formula; system; method; harmonic wavenumber of the guest with the sheet held still (highest mode) [cm-1]; harmonic wavenumber of the guest with the sheet held still (2nd highest mode) [cm-1]
individual F atom on a suspended single-layer h-BN membrane with an isolated nitrogen monovacancy; through-sheet diffusion saddle point, relaxed defect differs above and below, one side chosen as upper; r2SCAN+rVV10; 612; 364